Calculated properties

When C$_{8}$H$_{11}$N$_{5}$O$_{3}$ (P-1) is calculated with r²SCAN+rVV10, the ΔH$_{f}$ is -0.35 eV atom⁻¹.